DFT results

At the r2SCAN level, ordered InP0.6Sb0.4 (I-4m2, #119) (remark: doubtful: the gap is so narrow that the bands may be inverted) shows a reciprocal of the direction-averaged inverse hole effective mass of 0.071 m_e.

According to PBE+D3(BJ), ordered Al0.625Ga0.375Te0.375Se0.375S0.25 (Pm, #6) has a reciprocal of the direction-averaged inverse hole effective mass of 0.305 m_e and a ΔH_mix relative to Ga8Te3Se3S2 (Pm) and Al8Te3Se3S2 (Pm) of -15.79 meV atom⁻¹.

According to PBE, ordered CsMg0.5Cd0.5Br3 (P-3m1, #164) has a reciprocal of the direction-averaged inverse hole effective mass of 1.496 m_e, a highest Γ-point phonon frequency of the simulation cell of 266.0 cm-1 and a ΔH_mix relative to CsCdBr3 (P63/mmc) and CsMgBr3 (P63/mmc) of 1.443 meV atom⁻¹.

According to GLLB-SC, ordered Mg0.75Zn0.25Te (P-43m, #215) has a reciprocal of the direction-averaged inverse hole effective mass of 0.422 m_e.

According to PBEsol, ScLa2FeO6 (R-3, #148) (remark: not the ground state) has a reciprocal of the direction-averaged inverse hole effective mass of 1.113 m_e and a highest Γ-point phonon frequency of the simulation cell of 678.6 cm-1.

At the LDA level, CaZnCd2O4 (P-42m, #111) shows a reciprocal of the direction-averaged inverse hole effective mass of 2.284 m_e and a ΔH_mix relative to ZnCd3O4 (P-43m) and Ca3ZnO4 (P-43m) of -21.87 meV atom⁻¹.

At the PBE level, InGaAlP3 (P3m1, #156) shows a reciprocal of the direction-averaged inverse hole effective mass of 0.235 m_e, a polycrystalline shear modulus in the Voigt-Reuss-Hill approximation of 41.52 GPa, a Hill Young's modulus EH of 104.4 GPa, an elastic modulus C11 of 132.3 GPa and an elastic modulus C12 of 42.97 GPa.

According to RPBE+D3, ordered SiSe1.5S0.5 (Cm, #8) has a reciprocal of the direction-averaged inverse hole effective mass of 1.372 m_e.

At the rev-vdW-DF2 level, Ge2PBr (Pmn21, #31) shows a reciprocal of the direction-averaged inverse hole effective mass of 0.427 m_e.

According to LDA, a sheet of 2H-WTe2 (P63/mmc) (1 layer) has a reciprocal of the direction-averaged inverse hole effective mass of 0.404 m_e.

At the optB88-vdW level, a 2D sheet of Sn2GeZnO4 (Pm, #6) (1 layer) shows a reciprocal of the direction-averaged inverse hole effective mass of 4.149 m_e.

At the PBE level, NaLaHf2O6 (I-42m) shows a reciprocal of the direction-averaged inverse hole effective mass of 1.232 m_e.

At the PBEsol level, HfSnS4 (Imma, #74) shows a reciprocal of the direction-averaged inverse hole effective mass of 0.320 m_e.

At the PBEsol level, InGa2Al3As5P (Cm, #8) shows a reciprocal of the direction-averaged inverse hole effective mass of 0.200 m_e, a polycrystalline shear modulus in the Voigt-Reuss-Hill approximation of 37.71 GPa, a Hill Young's modulus EH of 95.90 GPa, a highest Γ-point phonon frequency of the simulation cell of 416.8 cm-1 and a ΔH_mix relative to InGa2Al3As6 (Cm) and InGa2Al3P6 (Cm) of 1.734 meV atom⁻¹.

At the LDA level, Sb2Te3 (Pnma, #62) shows a reciprocal of the direction-averaged inverse hole effective mass of 1.085 m_e. Experimentally, Sb2Te3 (R-3m) has a hole mass of 0.34 m_e (lower valence band, pocket principal axis m2).

According to LAK, SnTiSiO6 (P1, #1) (remark: doubtful) has a reciprocal of the direction-averaged inverse hole effective mass of 3.949 m_e.

According to LDA, calcite-type CdCO3 has a reciprocal of the direction-averaged inverse hole effective mass of 1.552 m_e.

At the PBEsol level, ordered Ge0.5Si2.5N4 (Pm, #6) shows a reciprocal of the direction-averaged inverse hole effective mass of 1.068 m_e.

According to MS2, ordered Al0.5InGa0.5O3 (R3, #146) (remark: doubtful) has a reciprocal of the direction-averaged inverse hole effective mass of 1.809 m_e.

At the PBEsol level, ordered Cd0.6Zn0.4S0.6Te0.3Se0.1 (P1, #1) (remark: doubtful) shows a reciprocal of the direction-averaged inverse hole effective mass of 0.213 m_e.

At the GLLB-SC level, ordered In0.5Ga0.5N (Pmc21, #26) shows a reciprocal of the direction-averaged inverse hole effective mass of 0.327 m_e.

According to r2SCAN+rVV10, YNbO4 (P21) has a reciprocal of the direction-averaged inverse hole effective mass of 1.736 m_e.

According to PBEsol, Sn4SeSO6 (R3m) (remark: doubtful) has a reciprocal of the direction-averaged inverse hole effective mass of 1.506 m_e.

At the rVV10 level, ordered W0.5Mo0.5O3 (Pmn21, #31) shows a reciprocal of the direction-averaged inverse hole effective mass of 1.851 m_e, a polycrystalline shear modulus in the Voigt-Reuss-Hill approximation of 48.49 GPa and a Hill Young's modulus EH of 116.4 GPa.

At the PBE+D3(BJ) level, SrCdSbF (P4/nmm, #129) shows a reciprocal of the direction-averaged inverse hole effective mass of 0.299 m_e.

At the r2SCAN level, In2AlPAs2 (Imm2) shows a reciprocal of the direction-averaged inverse hole effective mass of 0.176 m_e.

At the PBEsol level, La4Sc3InO12 (P-1, #2) (remark: doubtful) shows a reciprocal of the direction-averaged inverse hole effective mass of 1.341 m_e.

At the WC level, matlockite-type BaFCl (P4/nmm, #129) (remark: doubtful) shows a reciprocal of the direction-averaged inverse hole effective mass of 1.422 m_e.

At the PBE level, ScInSiGeO7 (P1) (remark: doubtful) shows a reciprocal of the direction-averaged inverse hole effective mass of 2.113 m_e.

According to PBE, Cs3RbCl2Br2 (I4/mmm) (remark: doubtful) has a reciprocal of the direction-averaged inverse hole effective mass of 1.732 m_e.

At the PBE level, SrAg2O2 (I41/amd) shows a reciprocal of the direction-averaged inverse hole effective mass of 0.507 m_e.

At the WC level, ordered KI0.75Cl0.25 (Im-3m, #229) shows a reciprocal of the direction-averaged inverse hole effective mass of 0.743 m_e.